First-principles data

the reaction Ni(CH2CHCH2)2* → Ni(CH2CHCH2)* + CH2CHCH2* on Ni/Si-terminated NiSi(111) precovered with 5.2 Cl per nm², 1.16 nm² cell by harmonic transition-state theory on RPBE//rev-vdW-DF2 (remark: the layer rearranges into a higher form than its reference, and a lower one may exist; the search may have missed a lower arrangement of the layer; may be too fast, as any rise to the separated fragments isn't counted; the reactant is unbound in this method, so this means little) => log10 of the forward rate constant in s⁻¹ (200 °C) 13.0, log10 of the forward rate constant in s⁻¹ (300 °C) 13.1, log10 of the forward rate constant in s⁻¹ (400 °C) 13.1
reaction RhCp(CO)2* + H* → Rh(CO)2* + CpH* on Rh(211) precovered with 11.2 H per nm², 1.78 nm² surface supercell by harmonic transition-state theory on r2SCAN+rVV10//rev-vdW-DF2 (remark: the same calculation in rev-vdW-DF2 missed its lab check on clean surfaces' barriers; an adsorbate's ring lies on the surface, and has nearly left its metal; the barrier may be too low, as DFT didn't follow the whole path; DFT didn't follow the whole path; the slab's lower magnetic state isn't used; may be too fast, as any rise to the separated fragments isn't counted) => log10 of the forward rate constant in s⁻¹ (200 °C, per site at unit coverages) 4.7, log10 of the forward rate constant in s⁻¹ (300 °C, per site at unit coverages) 6.2, log10 of the forward rate constant in s⁻¹ (400 °C, per site at unit coverages) 7.2
reaction Ta(NH2)Cp(CO)3* → TaCp(CO)3* + NH2* on N-terminated ε-TaN(10-11) by harmonic transition-state theory on rev-vdW-DF2 (remark: this method missed its lab check on barriers) => log10 of the forward rate constant in s⁻¹ (200 °C) 12.7, log10 of the forward rate constant in s⁻¹ (300 °C) 12.7, log10 of the forward rate constant in s⁻¹ (400 °C) 12.7, log10 of the backward rate constant in s⁻¹ (300 °C, per site at unit coverages) -3.5
the reaction IrF6* + Al* → IrF5* + AlF* on Al/Ir-terminated IrAl(110) precovered with 3.9 Al per nm², 1.02 nm² cell by harmonic transition-state theory on r2SCAN+rVV10//rev-vdW-DF2 (remark: the same calculation in rev-vdW-DF2 missed its lab check on clean surfaces' barriers; an adsorbed state may be short-lived; it may split as it lands; the saddle is mainly another motion than the bond's breaking; may be too fast, as any rise to the separated fragments isn't counted; further bonds break past the saddle) => log10 of the forward rate constant in s⁻¹ (200 °C, per site at unit coverages) 8.2, log10 of the forward rate constant in s⁻¹ (300 °C, per site at unit coverages) 9.0, log10 of the forward rate constant in s⁻¹ (400 °C, per site at unit coverages) 9.6
CN* → C* + N* on C-precovered Mo(321) (9.0 C atoms/nm²), 1.11 nm² surface supercell by harmonic transition-state theory on optB88-vdW//rev-vdW-DF2 (remark: the same calculation in rev-vdW-DF2 missed its lab check on clean surfaces' barriers; the surface itself rearranges; the search may have missed a lower arrangement of the layer; may include a further rebuilding of the surface) => log10 of the forward rate constant in s⁻¹ (200 °C) -2.4, log10 of the forward rate constant in s⁻¹ (300 °C) 0.3, log10 of the forward rate constant in s⁻¹ (400 °C) 2.2, log10 of the backward rate constant in s⁻¹ (300 °C, per site at unit coverages) -4.2
the reaction Ti(N(CH3)2)3(Cp)* → Ti(N(CH3)2)3* + (Cp)* on Si-terminated C49-TiSi2(021) (axes a < c < b) by harmonic transition-state theory on optB88-vdW//rev-vdW-DF2 (remark: the same calculation in rev-vdW-DF2 missed its lab check on barriers; only an estimate, as no saddle converged) => log10 of the forward rate constant in s⁻¹ (200 °C) 4.2, log10 of the forward rate constant in s⁻¹ (300 °C) 5.8, log10 of the forward rate constant in s⁻¹ (400 °C) 6.9, log10 of the backward rate constant in s⁻¹ (300 °C, per site at unit coverages) 1.1, log10 of the reaction probability per collision from the gas (300 °C) -3.9
the reaction Hf(NH2)F* → Hf(NH2)* + F* on Hf/N-terminated HfN(100) by harmonic transition-state theory on r2SCAN+rVV10//rev-vdW-DF2 (remark: the same calculation in rev-vdW-DF2 missed its lab check on barriers) => log10 of the forward rate constant in s⁻¹ (200 °C) -5.4, log10 of the forward rate constant in s⁻¹ (300 °C) -2.2, log10 of the forward rate constant in s⁻¹ (400 °C) 0.0, log10 of the backward rate constant in s⁻¹ (300 °C, per site at unit coverages) 5.2
reaction Ni(Me-amd)2* → Ni(Me-amd)* + Me-amd* on Al/Ni-terminated NiAl(110) precovered with 4.9 CN per nm², 1.64 nm² cell, Me-amd: N,N'-dimethylacetamidinate by harmonic transition-state theory on rev-vdW-DF2 (remark: this method missed its lab check on clean surfaces' barriers; the saddle has no imaginary mode on a rigid slab; the barrier may be too low, as DFT didn't follow the whole path) => log10 of the forward rate constant in s⁻¹ (200 °C) 5.8, log10 of the forward rate constant in s⁻¹ (300 °C) 7.1, log10 of the forward rate constant in s⁻¹ (400 °C) 8.0, log10 of the reaction probability per collision from the gas (300 °C, if the layer doesn't block it) 0.0